Computed values

CH3CHCHCH2 on Rh(100) by rev-vdW-DF2 => shortest bond from adsorbate C to surface Rh 2.10 Å, longest C-C bond length within the adsorbate 1.50 Å